DFT results

When orthorhombic Ba5In4Te4S7 (Imm2) is calculated with revPBE+D3, the E_form is -1.4 eV per atom.
When SrIn2As2 (P63/mmc) is calculated with DFT (r2SCAN), the E_form is -0.8 eV per atom.
Experimentally, ZrC (Fm-3m) has a formation enthalpy of -188 kJ/mol (298 K). We ran DFT-PBE on rock-salt zirconium carbide (Fm-3m) and found that its E_form is -0.9 eV per atom.
We ran BEEF-vdW on tetragonal La5Si3 (I4/mcm) and found that its E_form is -0.6 eV per atom.
We ran B3LYP on orthorhombic CaBi2 (Cmcm) and found that its E_form is -0.5 eV per atom.
When Co3Sn2S2 (R-3m) is calculated with PBE+D3, the E_form is -0.4 eV per atom.
As measured, ReCl3 (R-3m) has a formation enthalpy of -263.59 kJ/mol (298 K). We ran MS2 on rhombohedral rhenium trichloride (R-3m) (remark: it relaxed far from the starting structure) and found that its E_form is -0.7 eV per atom.
When calcite-type FeBO3 (R-3c) is calculated with revPBE, the E_form is -1.7 eV per atom.